{"formula": "amorphous SiO2 with 4.1 OH/nm²", "case": "reaction O-H* + Hf(MeCp)2Me(OMe) → O-Hf(MeCp)2(OMe)* + CH4 (Hf(MeCp)2Me(OMe) = methoxo(methyl)bis(methylcyclopentadienyl)hafnium) at a full inhibitor layer of (dimethylamino)trimethylsilane (bound by SiMe3(NMe2) + H* → SiC3H9* + C2H7N; 2.8 per nm²), less one molecule per cell,, 1.45 nm² slab cell, gas phase at 10 Pa", "xc": "transition-state theory on ωB97M-V//r²SCAN+rVV10", "remark": "not checked against measurements; one patch of a glass that a learned potential made; the slab has a lower form; with estimated vibrations", "log10 of the net rate per site in s⁻¹ at 150 °C, ignoring competing reactions": -6.8, "log10 of the net rate per site in s⁻¹ at 250 °C, ignoring competing reactions": -6.2, "log10 of the net rate per site in s⁻¹ at 350 °C, ignoring competing reactions": -5.8}
{"formula": "a-Si3N4 slab terminated by NH2 (4.3 nm⁻²) and NH (4.3 nm⁻²)", "case": "reaction N-H* + Hf(NMe2)4 → N-Hf(NMe2)3* + HNMe2 (Hf(NMe2)4 = tetrakis(dimethylamido)hafnium) at a full inhibitor layer of butylamine (bound by BuNH2 → C4H11N*; 1.7 per nm²), 1.16 nm² slab cell, gas phase at 10 Pa", "xc": "transition-state theory on r²SCAN+rVV10", "remark": "not checked against measurements; its edge-sharing tetrahedra may be unusually reactive; one patch of a glass that a learned potential made; the reference layer relaxed to a lower form; the slab has a lower form; with estimated vibrations", "log10 of the net rate per site in s⁻¹ at 150 °C, ignoring competing reactions": 2.2, "log10 of the net rate per site in s⁻¹ at 250 °C, ignoring competing reactions": 0.4, "log10 of the net rate per site in s⁻¹ at 350 °C, ignoring competing reactions": -0.7}
{"formula": "bare Ru(0001) surface", "case": "reaction Ru(tmm)(CO)3 → C7H5O3Ru* + H* (by C-H scission; Ru(tmm)(CO)3 = tricarbonyl(trimethylenemethane)ruthenium) at a full inhibitor layer of bis(dimethylamino)dimethylsilane (bound by SiMe2(NMe2)2 → SiC6H17N2* + ½ H2; 1.9 per nm²), 1.57 nm² slab cell, gas phase at 10 Pa", "xc": "transition-state theory on r²SCAN+rVV10", "remark": "not checked against measurements; an unconfirmed saddle; assumes that the H is carried off; the inhibitors move aside, over an unknown barrier; with estimated vibrations", "log10 of the net rate per site in s⁻¹ at 150 °C, ignoring competing reactions": -4.2, "log10 of the net rate per site in s⁻¹ at 250 °C, ignoring competing reactions": -3.7, "log10 of the net rate per site in s⁻¹ at 350 °C, ignoring competing reactions": -3.3}